TaW6 (space group R-3), (10-10) surface, 3.4 Å film
functional: DFT (PBEsol)
density of states N(E) averaged over approximately EF ± 0.2 eV: 1.177 states/eV per atom